Computed values

a-InGaZnO4 cooled at a rate of 3 × 10¹² K/s, O atom (bonded to 1 In and 2 Ga at 1.83 to 2.11 Å), defect-free, quenched sample 8; r2SCAN with semicore states (remark: such values missed their lab check; a learned potential made the glass; the sign means little, as η is near 1); C_Q (e²qQ/h) of ¹⁷O: -3.99 MHz